{"formula": "(11-20)-oriented MgAl2N2 surface", "sg": "R-3m, No. 166", "case": "slab thickness = 6.1 Å", "xc": "hybrid DFT (HSE06)", "calculated band gap Eg [eV]": 1.53}